When the complex formed by an Al substitutional and a B substitutional in c-elemental silicon (charge -1, C3v symmetry, local vibrational mode: the only one, 2-fold degenerate) is calculated with PBEsol at r2SCAN's lattice, the ω$_{harm}$ (64-site cell, 1 k-point) is 641 cm⁻¹.
We ran r2SCAN+rVV10 on the band of the Si-O stretch of OH bonded to Ru and Si (mixed with the motion of the slab's own bonds; bend of CH bonded to two C and Ru; one mode per cell) at the reacting site after the step O-H* + Ru(EtCp)(dmpd) → O-Ru(EtCp)* + Hdmpd (dmpd = 2,4-dimethylpentadienyl) on hydroxylated (101) face of α-cristobalite SiO$_{2}$ with 4.9 OH nm⁻² present as single silanols (1.6 nm² cell) (remark: such values missed their lab check in r2SCAN+rVV10; the product may have lower forms) and found that its harmonic normal-mode frequency is 855 cm⁻¹ and its harmonic band position after H → D exchange is 854 cm⁻¹.
We ran PBEsol at r2SCAN's lattice on the complex formed by a Mg substitutional on Hf and a N substitutional on O in baddeleyite-type hafnium(IV) oxide (charge +2, at a 3-fold site of O, C1 symmetry, local vibrational mode: the highest of 2, mainly a stretch of O-N) (remark: its lab check passed, but had no case like this) and found that its mode frequency (harmonic) is 1158 cm⁻¹.
We ran PBEsol at r2SCAN's lattice on the complex formed by a B substitutional on C and a Cl substitutional on C in 4H-carborundum [P6$_{3}$mc] (4H polytype, charge +2, Cs symmetry, local vibrational mode: the only one, mainly a stretch of Si-B) (remark: may lie within the host's longitudinal optical band) and found that its mode frequency (harmonic) is 973 cm⁻¹.